Calculated properties

crystal; space group; case; method; result
RuV₂WO₁₀; Pmn2₁; -; PBE; average volume per atom 16 Å³/atom
Au₂CuIn; P4/mmm; neutral indium-on-gold antisite, (001)-oriented, in-plane biaxial strain of +1%, supercell size 32 atoms; PBE; DOS near E_F (about ±0.4 eV) 0.300 states/eV per atom